third transition state in the aqueous cleavage of the Sc-O bond of Sc(OH)2(H2O)-OSi(OH)3 (a cluster model of a silicate of Sc) by HF2⁻, 3 further explicit waters, etchant at 1 mol/L, a path on which the metal first binds the new group; at this point: 2 H transfers by ωB97M-V/SMD//B3LYP-D4 => Sc-O Wiberg bond order (bond to the leaving group) 0.29, intrinsic atomic orbital charge on the central Sc 1.40 e, intrinsic atomic orbital charge on the leaving O -0.93 e
third intermediate in the aqueous cleavage of the Sc-O bond of Sc(OH)2(H2O)-OSi(OH)3 (a cluster model of a silicate of Sc) by H2O2 (keeping its O-O bond), 3 further explicit waters, etchant at 1 mol/L, a path on which the metal first binds the new group; at this point: with the bond whole and a new group other than water on the metal by ωB97M-V/SMD//B3LYP-D4 => Sc-O Wiberg bond order (bond to the leaving group) 0.25, intrinsic atomic orbital charge on the central Sc 1.34 e, intrinsic atomic orbital charge on the leaving O -0.86 e
intermediate 2 of Sc-O bond cleavage of Sc(OH)F(H2O)-OSc(OH)2(H2O), a cluster model of Sc2O3, by H2O2 in water with the O-O bond of H2O2 kept intact, 3 further explicit waters, etchant at 1 mol/L, a path on which the metal first binds the new group; at this point: with the bond whole and a new group other than water on the metal by ωB97M-V/SMD//B3LYP-D4 => Sc-O Wiberg bond order (bond to the leaving group) 0.47, intrinsic atomic orbital charge on the central Sc 1.39 e, intrinsic atomic orbital charge on the leaving O -0.82 e